DFT results

[MACE-MPA-0 (machine-learned potential)] ZrNbO4F in C2/m: volume per atom = 19 Å³ per atom
[PBEsol+DMFT] TiCrCo2 in P4/mmm, neutral Co vacancy, 32-atom cell: largest long-lived d-shell local moment in the paramagnetic state = 3.289 μ_B, largest equal-time local magnetic moment of any d shell = 3.591 μ_B
[HSE06 hybrid DFT] Zr3NbN4 in R-3m, (11-20) surface, 8.0 Å film: vacuum work function = 2.8 eV
[r2SCAN+rVV10] CrIr5 in P4/mmm, substitutional ruthenium impurity at the iridium site (site 2 of 3), 1 in 45: energy of substitution = -0.1 eV